Computed values

As2CdHgP2Sr4 (#6) by MACE-MPA-0 (machine-learned potential) → arithmetic mean of the Voigt and Reuss shear moduli 16.60 GPa, isotropic Young's modulus in the Voigt–Reuss–Hill (VRH) scheme 42.83 GPa, Poisson's ratio (Hill) 0.290, polycrystalline longitudinal sound velocity 3.442 km/s, isotropic aggregate V_S 1.873 km/s, Debye characteristic temperature from elastic data 198.6 K